1. CdHg2Zn2S5 in R3m: AM05 (remark: doubtful: it includes the strain energy of another functional's geometry) energy of formation -0.44 eV/atom
2. rhombohedral ScInC (scandium indium carbide) in R-3m, using the ScInO cell parameters: HSE06 density of states within about 0.2 eV of the Fermi level 0.393 states/eV per atom
3. orthorhombic BaSrHgP2 (barium strontium mercury phosphide) in Cmc2_1: HSE06 calculated band gap 1.04 eV
4. hexagonal intermetallic BaGa2Sn3 in P6/mmm: SevenNet-0 (machine-learned potential) volume 29.0 Å³/atom
5. cubic intermetallic ZrAuIn in F-43m: PET-OMAD-S (machine-learned potential) volume 22.0 Å³/atom
6. Fe2Ni2Tl in R-3m: optB86b-vdW net moment 1.22 μB/atom
7. RuGa2 in P4/mmm: HISS density of states within about 0.4 eV of the Fermi level 0.273 states/eV per atom, highest zone-centre vibration of the computed cell 328.6 cm⁻¹
8. cubic antiperovskite Sr3NBi: LDA volume 26.6 Å³/atom
9. monoclinic WRuN (tungsten ruthenium nitride) in P2/m: PET-OMAD-S (machine-learned potential) shear modulus (Hill average) 135.5 GPa, Young's modulus (Hill average) 356.3 GPa, Poisson's ratio (Hill average) 0.315, longitudinal speed of sound in a polycrystal 5.868 km/s, transverse speed of sound in a polycrystal 3.050 km/s, elastic Debye temperature 452.0 K
10. orthorhombic intermetallic LaCeIr2Ga6 in Amm2: PBEsol lowest optical phonon at the zone centre (negative if imaginary) 47.09 cm⁻¹
11. cubic InTe (indium telluride) in Fm-3m, uniaxial [111] strain of -1%: HISS density of states within about 0.2 eV of the Fermi level 0.438 states/eV per atom, mean Fermi velocity 10.22 10⁵ m/s, energy relative to the unstrained cell 0.471 meV/atom, uniaxial stress, positive in tension -0.381 GPa
12. Ca4Ag3AuSb4 in Imm2: r2SCAN (remark: without LO-TO splitting) top optical phonon 212 cm-1